a-InGaZnO (In:Ga:Zn = 3:2:1), O vacancy (charge +1; the missing O was bonded to 1 In and 2 Ga; nearest metals Ga at 1.8 Å, Ga at 2.1 Å, In at 2.6 Å, Ga at 3.3 Å and Zn at 3.6 Å) by HSE (remark: not checked against measurements; a learned potential made the glass; it may ionize in a larger cell) => E<sub>q</sub> − ½(E_(q−1) + E_(q+1)) (> 0: charge state q never stable) 1.16 eV